According to PET-OMat-S (machine-learned potential), Sn2Ge6S4TeSe3 (Cm, No. 8) has a bulk modulus B of 33 GPa.